Calculated properties

pristine GaN (10-10) facet, surface Ga atom (bonded to 3 N, and to N of the adsorbate; 0.1 Å above the adsorbate-free surface's top heavy atom) beside the adsorbed product of the step SiMe3(NMe2) → SiMe3* + NMe2*, θ = 1.01 nm⁻² by r²SCAN+rVV10 (remark: the product may have lower forms) -> distance from Ga to its nearest bonded N neighbour 1.95 Å, d_max(Ga–N) 2.02 Å, d(Ga–N_ads) 1.87 Å